{"compound": "CuPt-ordered InAlP2", "system": "(11-20) surface plane, 4.0 Å film", "method": "PBEsol", "average distance from each atom to its closest neighbor [angstrom]": 2.351, "vertical distance between the film's topmost and bottommost nuclei [angstrom]": 2.635, "smallest interatomic separation [angstrom]": 2.298}
{"compound": "trigonal Ge4Si3C", "space_group": "#156", "system": "(11-20) surface plane, 9.4 Å film", "method": "r2SCAN", "average distance from each atom to its closest neighbor [angstrom]": 2.201, "vertical distance between the film's topmost and bottommost nuclei [angstrom]": 8.611, "smallest interatomic separation [angstrom]": 1.822}
{"compound": "tetragonal Ba3ZnP2S", "space_group": "#123", "system": "(110) surface plane, 9.9 Å film", "method": "PBE", "average distance from each atom to its closest neighbor [angstrom]": 2.724, "vertical distance between the film's topmost and bottommost nuclei [angstrom]": 6.687, "smallest interatomic separation [angstrom]": 2.215}
{"compound": "monoclinic Hf3SSe2Te3", "space_group": "#8", "system": "nanosheet, 1 layer", "method": "PBE+D3(BJ)", "average distance from each atom to its closest neighbor [angstrom]": 2.694, "geometric thickness (center to center of the outermost atoms) [angstrom]": 3.425, "a [angstrom]": 3.791, "unit-cell edge length b [angstrom]": 19.71}